Simulation summary

Mg$_2$Cd$_3$ZnTe$_6$ (P$\bar{4}$m2) was studied in PBEsol, where its elastic constant C13 equals 34.74 GPa, its elastic constant C33 equals 52.57 GPa, its elastic constant C44 equals 18.96 GPa, its Poisson's ratio (Hill average) equals 0.344, its longitudinal speed of sound in a polycrystal equals 3.406 km/s and its transverse speed of sound in a polycrystal equals 1.661 km/s.
Within PBEsol, CaZn$_4$O$_5$ (I4/mmm) is found to have an elastic constant C13 of 124.5 GPa, an elastic constant C33 of 276.0 GPa, an elastic constant C44 of 79.85 GPa, a Poisson's ratio (Hill average) of 0.301, a longitudinal speed of sound in a polycrystal of 6.451 km/s and a transverse speed of sound in a polycrystal of 3.443 km/s.
VWSe$_2$Te$_2$ (P3m1) was studied in rVV10, where its elastic constant C13 equals 13.03 GPa, its elastic constant C33 equals 51.62 GPa, its elastic constant C44 equals 10.48 GPa, its largest spin moment on one atom equals 0.882 μB and its Poisson's ratio (Hill average) equals 0.260.
Within PBEsol, WTaMoRu (P4mm) is found to have an elastic constant C13 of 195.1 GPa, an elastic constant C33 of 451.2 GPa, an elastic constant C44 of 120.3 GPa, a Drude plasma energy (mean over directions) of 4.140 eV, a Drude plasma energy (in the basal plane) of 4.285 eV and a Drude plasma energy (along c) of 3.834 eV.
In5AlP4As2 (P3m1) was studied in PBEsol, where its elastic constant C13 equals 35.44 GPa, its elastic constant C33 equals 130.6 GPa, its elastic constant C44 equals 25.82 GPa, its Poisson's ratio (Hill average) equals 0.293, its Vickers hardness (empirical estimate) equals 4.759 GPa and its longitudinal speed of sound in a polycrystal equals 4.748 km/s.
Within PBEsol, AlZr$_2$Sn (I4/mmm) is found to have an elastic constant C13 of 84.29 GPa, an elastic constant C33 of 171.3 GPa, an elastic constant C44 of 84.06 GPa, a Drude plasma energy (mean over directions) of 5.483 eV, a Drude plasma energy (in the basal plane) of 5.744 eV and a Drude plasma energy (along c) of 4.920 eV.
Within rev-vdW-DF2, AlSiSe (R-3m) is found to have an elastic constant C13 of 12.08 GPa, an elastic constant C33 of 41.09 GPa, an elastic constant C44 of 10.78 GPa and a Poisson's ratio (Hill average) of 0.248.
MgMoCl$_6$ (R$\bar{3}$) was studied in PBEsol, where its elastic constant C13 equals 19.76 GPa, its elastic constant C33 equals 64.77 GPa, its elastic constant C44 equals 24.51 GPa, its largest spin moment on one atom equals 1.434 μB, its Poisson's ratio (Hill average) equals 0.212 and its longitudinal speed of sound in a polycrystal equals 4.199 km/s.
Co$_2$Pt$_2$IrAl (P4mm) was studied in PBEsol, where its elastic constant C13 equals 213.1 GPa, its elastic constant C33 equals 268.0 GPa, its elastic constant C44 equals 152.1 GPa, its largest spin moment on one atom equals 1.878 μB, its Poisson's ratio (Hill average) equals 0.313 and its longitudinal speed of sound in a polycrystal equals 4.964 km/s.
Within PBEsol, Be$_2$Cd$_2$HgTe$_5$ (R3m) is found to have an elastic constant C13 of 31.92 GPa, an elastic constant C33 of 96.34 GPa, an elastic constant C44 of 15.92 GPa, a Poisson's ratio (Hill average) of 0.325, a longitudinal speed of sound in a polycrystal of 3.383 km/s and a transverse speed of sound in a polycrystal of 1.722 km/s.
Within PBEsol, ordered Sr$_{0.25}$Ba$_{0.75}$S (P4/mmm) is found to have an elastic constant C13 of 17.85 GPa, an elastic constant C33 of 108.0 GPa, an elastic constant C44 of 19.46 GPa, a Poisson's ratio (Hill average) of 0.260, a longitudinal speed of sound in a polycrystal of 4.451 km/s and a transverse speed of sound in a polycrystal of 2.535 km/s.
Cs2SeCl4Br2 (I4/mmm) was studied in PBEsol, where its elastic constant C13 equals 8.03 GPa, its elastic constant C33 equals 16.29 GPa, its elastic constant C44 equals 7.73 GPa, its Poisson's ratio (Hill average) equals 0.257, its longitudinal speed of sound in a polycrystal equals 2.303 km/s and its transverse speed of sound in a polycrystal equals 1.317 km/s.